First-principles data

According to DFT-PBE, KBi2 [Fd-3m] (remark: doubtful: the k-mesh, or the interpolation on it, may be too coarse) has an average DOS within approximately ±0.4 eV of the Fermi level of 0.309 states/eV per atom.